C in Fd-3m, Y on C's site, charge +1 | DFT-r2SCAN (remark: rough, as its electronic state depends on the k-points; its structure depends on the supercell's size) | minimum yttrium–carbon separation r_min: 1.91 Å | Y–C distance (2nd to 3rd nearest C atoms): 1.99 Å | Y–C distance (4th nearest C atom): 2.01 Å